When Mo(CO)6 on 1 ML Cl-capped Si(111) (one Cl atop each top Si) (0.87 intact molecules per nm²) is calculated with r2SCAN+rVV10, the deformation energy of the surface is 0.00 eV, the deformation energy of the adsorbate is 0.00 eV, the interaction energy of the deformed adsorbate and surface is -0.33 eV and the nonlocal dispersion term of the adsorption energy is -0.26 eV.
We ran r2SCAN+rVV10 on dicobalt hexacarbonyl tert-butylacetylene adsorbed on amorphous HfO2 with 6.7 F per nm² (0.84 intact molecules per nm²) (remark: one small patch, and a learned potential made the glass; the surface is metastable, as it has a lower form) and found that its deformation energy of the surface is 0.14 eV, its deformation energy of the adsorbate is 0.10 eV, its interaction energy of the deformed adsorbate and surface is -1.65 eV and its nonlocal dispersion term of the adsorption energy is -0.81 eV.
When SiH2(NEt2)2 adsorbed on chlorinated rutile TiO2(110), with 2.6 terminal Cl and 2.6 bridging Cl per nm² (0.44 intact molecules per nm²) is calculated with r2SCAN+rVV10 (remark: the gap nearly closes, so it's sensitive to the cell and method; at best metastable, as a reacted form is lower in r2SCAN+rVV10), the deformation energy of the surface is 0.09 eV, the deformation energy of the adsorbate is 0.11 eV, the interaction energy of the deformed adsorbate and surface is -1.43 eV and the nonlocal dispersion term of the adsorption energy is -0.74 eV.
When PH3 on GaN(0001) carrying Cl at a 3:4 ratio to the top Ga atoms (0.95 intact molecules per nm²) is calculated with r2SCAN+rVV10 (remark: the slab has an unscreened polarization field; at best metastable, as a reacted form is lower in r2SCAN+rVV10; a bond of the surface opens), the deformation energy of the surface is 1.31 eV, the deformation energy of the adsorbate is 0.24 eV, the interaction energy of the deformed adsorbate and surface is -2.06 eV, the nonlocal dispersion term of the adsorption energy is -0.22 eV, the zero-point energy change on adsorption is 0.17 eV and the highest harmonic wavenumber of the adsorbate is 2540 cm-1.